Computed values

mono-Cl-terminated Si(100)-(2×1) (one Cl bonded to each dimer atom), etch step (*Si)SiCl3 + Cl(g) → *Si• + SiCl4(g) (Cl• breaking the last Si-Si back bond; once the site has reacted with 2 Cl2), 1.18 nm² cell by transition-state theory on HSE06-D3(BJ)//r²SCAN+rVV10 with a CCSD(T) cluster correction (remark: this method missed its lab check on barriers; includes the strain of a crowded layer; semilocal DFT tends to lower or remove radicals' barriers) -> common logarithm of the elementary-step rate constant in s⁻¹ at 25 °C, referenced to the adsorbed state 2.0
amorphous SiO2 with 4.1 OH per nm², reaction O-H* + SiH3(NSi2H6) → O-SiH2(NSi2H6)* + H2 (first ligand exchange), 1.45 nm² cell by transition-state theory on r²SCAN+rVV10 (remark: this method missed its lab check on barriers; one patch of a glass that a learned potential made) -> log k (base 10, s⁻¹) referenced to the adsorbed state, T = 300 °C 0.6, log k (base 10, s⁻¹) referenced to the adsorbed state, T = 400 °C 2.2
H-terminated Si$_{0.5}$Ge$_{0.5}$(001)-(2×1) apart from the reaction site, reaction SiHCl3(g) → SiHCl2* + Cl* (dissociative adsorption) at the two atoms of one dimer (bare Si and bare Si), 2.46 nm² cell by transition-state theory on ωB97M-V//r²SCAN+rVV10 (remark: r2SCAN+rVV10 missed its lab check on barriers; one random arrangement of the alloy) -> log k (base 10, s⁻¹) referenced to the adsorbed state, T = 800 °C 10.6, log k (base 10, s⁻¹) referenced to the adsorbed state, T = 1000 °C 10.8
clean Ge(001)-(2×1) under +1.5% biaxial strain, reaction BH3(g) → BH2* + H* (dissociative adsorption) at the two atoms of one dimer (bare Ge and bare Ge), 2.64 nm² cell by transition-state theory on HSE06-D3(BJ)//r²SCAN+rVV10 (remark: r2SCAN+rVV10 missed its lab check on barriers) -> log k (base 10, s⁻¹) referenced to the adsorbed state, T = 300 °C 11.9, log k (base 10, s⁻¹) referenced to the adsorbed state, T = 400 °C 12.1, log k (base 10, s⁻¹) referenced to the adsorbed state, T = 500 °C 12.3
F-covered Ru(0001) (1.0 F atoms per nm² on the terrace), etch step *RuO2 + *F → RuO2F(g) (the Ru is an adatom, and takes F from the terrace), 1.01 nm² cell by transition-state theory on RPBE//r²SCAN+rVV10 (remark: not checked against measurements; a higher saddle may lie on the way; a structure isn't fully relaxed; its electronic state is in doubt; the products lie above the transition state) -> log10[k(25 °C)/s⁻¹] for crossing the barrier 6.3, log10[k(250 °C)/s⁻¹] for crossing the barrier 8.9, log10[k(600 °C)/s⁻¹] for crossing the barrier 10.3
Cl-covered Cu(100) (1.0 Cl atoms per nm² on the terrace), etch step *CuCl + *Cl → CuCl2(g) (the Cu is an adatom, and takes Cl from the terrace), 1.01 nm² cell by transition-state theory on RPBE//r²SCAN+rVV10 (remark: not checked against measurements; a higher saddle may lie on the way; the products lie above the transition state) -> log10[k(25 °C)/s⁻¹] for crossing the barrier 10.2, log10[k(250 °C)/s⁻¹] for crossing the barrier 11.3, log10[k(600 °C)/s⁻¹] for crossing the barrier 11.9